DFT results

## Hf3SiO in Cmcm
rVV10 results
density of states N(E) averaged over approximately EF ± 0.2 eV: 0.290 states/eV per atom

## NiPtIr2Si4 in Amm2
DFT-PBEsol results
density of states N(E) averaged over approximately EF ± 0.2 eV: 0.285 states/eV per atom

## CrPt4 in I4/m
DFT-PBEsol results
remark: not the ground state
density of states N(E) averaged over approximately EF ± 0.2 eV: 1.276 states/eV per atom
near-EF spin polarization: 11.12 %
largest on-site spin moment: 1.457 μB

## Bi4Sc5Te in I4/mmm, on the lattice of Sc5Bi4Se
DFT-r2SCAN results
density of states N(E) averaged over approximately EF ± 0.2 eV: 0.287 states/eV per atom

## GaAg3Sr4 in Pmm2
DFT-PBEsol results
density of states N(E) averaged over approximately EF ± 0.2 eV: 0.631 states/eV per atom
Hill shear modulus: 14.39 GPa
aggregate Young's modulus Y (VRH): 37.41 GPa
Hill-averaged Poisson ratio: 0.300
aggregate compressional wave velocity VP: 3.135 km/s
polycrystalline transverse sound velocity: 1.676 km/s

## MoWSi3C5 in R3m
DFT-PBEsol results
density of states N(E) averaged over approximately EF ± 0.2 eV: 0.331 states/eV per atom

## sodium tetrafluoroaurate(III) in P4/mmm
r2SCAN+rVV10 results
density of states N(E) averaged over approximately EF ± 0.2 eV: 0.157 states/eV per atom

## Ru5Ge in Cmmm, +3% shear strain between [001] and [100]
DFT-PBEsol results
density of states N(E) averaged over approximately EF ± 0.2 eV: 1.073 states/eV per atom
E(ε) − E(0): 7.749 meV/atom
shearing stress: 6.046 GPa

## Mo3Sb in Pm-3n, +3% biaxial strain in the (001) plane
DFT (LDA) results
density of states N(E) averaged over approximately EF ± 0.2 eV: 0.772 states/eV per atom

## Nb4ZnAlC2 in P-6m2
optB88-vdW results
density of states N(E) averaged over approximately EF ± 0.2 eV: 0.482 states/eV per atom

## AgHg8 in I4/mmm
DFT-PBEsol results
density of states N(E) averaged over approximately EF ± 0.2 eV: 0.307 states/eV per atom

## Ni2AuSn in F-43m
DFT-PBEsol results
density of states N(E) averaged over approximately EF ± 0.2 eV: 0.595 states/eV per atom
mean Fermi velocity ⟨vF⟩: 6.013 10⁵ m/s

## GeTe in P63/mmc
TASK results
density of states N(E) averaged over approximately EF ± 0.2 eV: 0.166 states/eV per atom
mean Fermi velocity ⟨vF⟩: 5.733 10⁵ m/s

## Pt2Zr in Immm
r2SCAN+rVV10 results
density of states N(E) averaged over approximately EF ± 0.2 eV: 0.512 states/eV per atom
mean Fermi velocity ⟨vF⟩: 4.091 10⁵ m/s

## AlPtCoTi in F-43m
DFT-PBEsol results
density of states N(E) averaged over approximately EF ± 0.2 eV: 0.807 states/eV per atom
mean Fermi velocity ⟨vF⟩: 2.258 10⁵ m/s
near-EF spin polarization: -11.90 %
largest on-site spin moment: 1.203 μB

## HfTi3C4 in Cmmm, -2% biaxial strain in the (001) plane
DFT-r2SCAN results
density of states N(E) averaged over approximately EF ± 0.2 eV: 0.129 states/eV per atom
average in-plane stress (tensile positive): -12.27 GPa

## Mo2SnSe4Te2 in Cm
DFT-r2SCAN results
density of states N(E) averaged over approximately EF ± 0.2 eV: 0.296 states/eV per atom

## Nb8Fe in Fmmm, at 4 GPa
MS0 results
density of states N(E) averaged over approximately EF ± 0.2 eV: 0.939 states/eV per atom

## MnAu4Cd3 in I4/mmm, on the lattice of MnAu4Zn3
DFT-r2SCAN results
density of states N(E) averaged over approximately EF ± 0.2 eV: 0.222 states/eV per atom
near-EF spin polarization: 0.41 %
largest on-site spin moment: 3.972 μB

## Cu2CaSrO4 in I4/mmm
DFT-r2SCAN results
density of states N(E) averaged over approximately EF ± 0.2 eV: 0.183 states/eV per atom

## InSc2CSn in P4/mmm, on the lattice of AgSc2CSn
DFT-HSE06 results
density of states N(E) averaged over approximately EF ± 0.2 eV: 0.276 states/eV per atom

## RuFe7 in Fm-3m
DFT-r2SCAN results
remark: doubtful: the average over energy may be far from the value at the Fermi level itself, and can even change the other way
density of states N(E) averaged over approximately EF ± 0.2 eV: 0.822 states/eV per atom

## NpTe in Pm-3m
DFT-PBEsol results
density of states N(E) averaged over approximately EF ± 0.2 eV: 3.211 states/eV per atom
mean Fermi velocity ⟨vF⟩: 1.056 10⁵ m/s
near-EF spin polarization: 89.27 %
Hill shear modulus: 44.58 GPa
aggregate Young's modulus Y (VRH): 111.9 GPa
elastic modulus C11: 124.8 GPa

## IrCo3Ti2 in R-3m
DFT-PBEsol results
density of states N(E) averaged over approximately EF ± 0.2 eV: 1.373 states/eV per atom